First-principles data

* TiPt6Sn (space group P4/mmm): r2SCAN bulk modulus 236 GPa
* La3CTe (space group #221): r²SCAN+rVV10 bulk modulus 67 GPa
* LiNi2Ga3 (space group P4/mmm): r2SCAN bulk modulus 108 GPa
* Sr2ScAlO5 (space group #46): r2SCAN bulk modulus 121 GPa
* Nd8O9Se3 (space group #11): r2SCAN bulk modulus 75 GPa
* In8SeS5Cl6 (space group #8): r²SCAN+rVV10 bulk modulus 22 GPa
* cryolite-type Na3CuF6: r²SCAN+U bulk modulus 55 GPa
* Ti4Pt2C3 (space group #164): r2SCAN bulk modulus 224 GPa